Calculated properties

PCl3/H/Si0.5Ge0.5(100)-(2×1) with 1 ML H, i.e. one H per surface dimer atom, 0.82 intact molecules per nm²; r²SCAN+rVV10 (remark: one random arrangement of the alloy); shortest nonbonded distance from P of the adsorbed species to H of the substrate surface 2.79 Å; largest change in P-Cl bond length on adsorption 0.005 Å